Simulation summary

PBEsol+DMFT run on Rh2Sn3Pb (Fmm2, orthorhombic), external pressure of 12 GPa finished: largest lasting magnetic moment of any d shell in the paramagnetic regime = 0.000 μB, highest instantaneous on-site magnetic moment of the d electrons = 1.138 μB, quasiparticle mass renormalisation = 1.053
PBEsol+DMFT run on BaRuNiO6 (P312, trigonal) finished: largest lasting magnetic moment of any d shell in the paramagnetic regime = 1.102 μB, highest instantaneous on-site magnetic moment of the d electrons = 1.930 μB
PBEsol+DMFT run on Cd2MnCl6 (P-31m, trigonal) finished: largest lasting magnetic moment of any d shell in the paramagnetic regime = 4.872 μB, highest instantaneous on-site magnetic moment of the d electrons = 4.885 μB
PBEsol+DMFT run on AuPd2Sn (P3m1, trigonal) finished: largest lasting magnetic moment of any d shell in the paramagnetic regime = 0.016 μB, highest instantaneous on-site magnetic moment of the d electrons = 0.641 μB, quasiparticle mass renormalisation = 1.029
PBEsol+DMFT run on Ta3Mo3Sb2 (R32) finished: largest lasting magnetic moment of any d shell in the paramagnetic regime = 0.093 μB, highest instantaneous on-site magnetic moment of the d electrons = 1.736 μB, quasiparticle mass renormalisation = 1.074
PBEsol+DMFT run on Mn2C (Pnnm) finished: largest lasting magnetic moment of any d shell in the paramagnetic regime = 2.087 μB, highest instantaneous on-site magnetic moment of the d electrons = 2.738 μB
PBEsol+DMFT run on HfRuI6 (P-31m), -1.5% biaxial strain in the (0001) plane finished: largest lasting magnetic moment of any d shell in the paramagnetic regime = 0.000 μB, highest instantaneous on-site magnetic moment of the d electrons = 1.201 μB
PBEsol+DMFT run on NiWO4 (P2/c), -1% biaxial strain in the (001) plane (remark: not the ground state) finished: largest lasting magnetic moment of any d shell in the paramagnetic regime = 1.843 μB, highest instantaneous on-site magnetic moment of the d electrons = 1.891 μB
PBEsol+DMFT run on Ba2InRh3O8 (R3m) finished: largest lasting magnetic moment of any d shell in the paramagnetic regime = 0.000 μB, highest instantaneous on-site magnetic moment of the d electrons = 1.006 μB
PBEsol+DMFT run on full-Heusler MnRh2Ti finished: largest lasting magnetic moment of any d shell in the paramagnetic regime = 3.951 μB, highest instantaneous on-site magnetic moment of the d electrons = 4.049 μB
PBEsol+DMFT run on ScNbW4 (F-43m, cubic) finished: largest lasting magnetic moment of any d shell in the paramagnetic regime = 0.049 μB, highest instantaneous on-site magnetic moment of the d electrons = 1.747 μB, quasiparticle mass renormalisation = 1.013
PBEsol+DMFT run on FeCu4S4 (I-42m, tetragonal), uniaxial strain ∥ [001]: +3%, transverse dimensions constant finished: largest lasting magnetic moment of any d shell in the paramagnetic regime = 2.858 μB, highest instantaneous on-site magnetic moment of the d electrons = 3.051 μB
PBEsol+DMFT run on Co2Si (Fm-3m) finished: largest lasting magnetic moment of any d shell in the paramagnetic regime = 0.261 μB, highest instantaneous on-site magnetic moment of the d electrons = 1.380 μB, quasiparticle mass renormalisation = 1.519
PBEsol+DMFT run on ScNb2Si (P4/mmm), on the lattice of ScNb2Al finished: largest lasting magnetic moment of any d shell in the paramagnetic regime = 0.127 μB, highest instantaneous on-site magnetic moment of the d electrons = 1.732 μB, quasiparticle mass renormalisation = 1.099
PBEsol+DMFT run on LiRuF6 (P312, trigonal), (0001) plane strained biaxially by -1.2% finished: largest lasting magnetic moment of any d shell in the paramagnetic regime = 2.604 μB, highest instantaneous on-site magnetic moment of the d electrons = 2.833 μB
PBEsol+DMFT run on La2Co4Bi3As (Amm2, orthorhombic) finished: largest lasting magnetic moment of any d shell in the paramagnetic regime = 0.619 μB, highest instantaneous on-site magnetic moment of the d electrons = 1.499 μB, quasiparticle mass renormalisation = 1.925
PBEsol+DMFT run on BaMoN2 (P4/nmm, tetragonal), keeping the BaSnN2 lattice finished: largest lasting magnetic moment of any d shell in the paramagnetic regime = 0.568 μB, highest instantaneous on-site magnetic moment of the d electrons = 1.758 μB, quasiparticle mass renormalisation = 1.712
PBEsol+DMFT run on TiCrNiAl (F-43m, cubic), -2.4% [001] uniaxial strain finished: largest lasting magnetic moment of any d shell in the paramagnetic regime = 2.226 μB, highest instantaneous on-site magnetic moment of the d electrons = 2.792 μB
PBEsol+DMFT run on CoPt3O6 (Cmmm, orthorhombic), external pressure of 4 GPa (remark: not the ground state) finished: largest lasting magnetic moment of any d shell in the paramagnetic regime = 2.905 μB, highest instantaneous on-site magnetic moment of the d electrons = 2.925 μB
PBEsol+DMFT run on CaRu2GeP (Fmm2, orthorhombic) finished: largest lasting magnetic moment of any d shell in the paramagnetic regime = 0.080 μB, highest instantaneous on-site magnetic moment of the d electrons = 1.419 μB, quasiparticle mass renormalisation = 1.105
PBEsol+DMFT run on RbNiH (Cmcm, orthorhombic) finished: largest lasting magnetic moment of any d shell in the paramagnetic regime = 0.148 μB, highest instantaneous on-site magnetic moment of the d electrons = 0.884 μB, quasiparticle mass renormalisation = 1.611
PBEsol+DMFT run on HfCoNiGa (Imm2) finished: largest lasting magnetic moment of any d shell in the paramagnetic regime = 0.470 μB, highest instantaneous on-site magnetic moment of the d electrons = 1.455 μB, quasiparticle mass renormalisation = 1.621
PBEsol+DMFT run on LiFeF4 (Cmmm, orthorhombic) finished: largest lasting magnetic moment of any d shell in the paramagnetic regime = 4.808 μB, highest instantaneous on-site magnetic moment of the d electrons = 4.826 μB
PBEsol+DMFT run on Hf2TiN (P63/mmc, hexagonal) finished: largest lasting magnetic moment of any d shell in the paramagnetic regime = 0.200 μB, highest instantaneous on-site magnetic moment of the d electrons = 1.646 μB, quasiparticle mass renormalisation = 1.140
PBEsol+DMFT run on Cs2MoBr5 (P4/mmm) (remark: not the ground state) finished: largest lasting magnetic moment of any d shell in the paramagnetic regime = 2.839 μB, highest instantaneous on-site magnetic moment of the d electrons = 3.042 μB
PBEsol+DMFT run on MgMnCo4Au2N2 (I4/mmm, tetragonal) finished: largest lasting magnetic moment of any d shell in the paramagnetic regime = 3.385 μB, highest instantaneous on-site magnetic moment of the d electrons = 3.575 μB
PBEsol+DMFT run on MoP (I41md, tetragonal) finished: largest lasting magnetic moment of any d shell in the paramagnetic regime = 0.123 μB, highest instantaneous on-site magnetic moment of the d electrons = 1.722 μB, quasiparticle mass renormalisation = 1.110
PBEsol+DMFT run on gamma-MoC (P-6m2), +1% biaxial strain in the (0001) plane finished: largest lasting magnetic moment of any d shell in the paramagnetic regime = 0.000 μB, highest instantaneous on-site magnetic moment of the d electrons = 1.707 μB, quasiparticle mass renormalisation = 1.064
PBEsol+DMFT run on PdAlO2 (R-3m) finished: largest lasting magnetic moment of any d shell in the paramagnetic regime = 0.064 μB, highest instantaneous on-site magnetic moment of the d electrons = 0.878 μB, quasiparticle mass renormalisation = 1.231
PBEsol+DMFT run on half-Heusler NbRuSb, (001) plane strained biaxially by -3.6% finished: largest lasting magnetic moment of any d shell in the paramagnetic regime = 0.000 μB, highest instantaneous on-site magnetic moment of the d electrons = 1.697 μB
PBEsol+DMFT run on 1T-TiTe2 (P-3m1), +1.5% uniaxial strain along [1-100] finished: largest lasting magnetic moment of any d shell in the paramagnetic regime = 0.114 μB, highest instantaneous on-site magnetic moment of the d electrons = 1.543 μB, quasiparticle mass renormalisation = 1.155
PBEsol+DMFT run on MoNi2Al (P4/mmm, tetragonal) finished: largest lasting magnetic moment of any d shell in the paramagnetic regime = 0.125 μB, highest instantaneous on-site magnetic moment of the d electrons = 1.772 μB, quasiparticle mass renormalisation = 1.269